Calculated properties

SevenNet-0 (machine-learned potential) predicts that Ba<sub>5</sub>SrS<sub>4</sub>O<sub>2</sub> (C2/m) has a volume of 28.8 Å³/atom.
r2SCAN predicts that chalcopyrite cadmium silicon arsenide (I-42d) has a volume of 24.0 Å³/atom.